DFT results

## cubic gallium aluminum phosphide GaAl3P4 (P-43m, cubic), iron on the gallium site (Fe(Ga)), an ordered alloy
r²SCAN results
unpaired electrons (charge 0): 5
unpaired electrons (charge -1): 4
local moment on the Fe atom (charge 0, in its PAW sphere): 3.61 μB
local moment on the Fe atom (charge -1, in its PAW sphere): 3.25 μB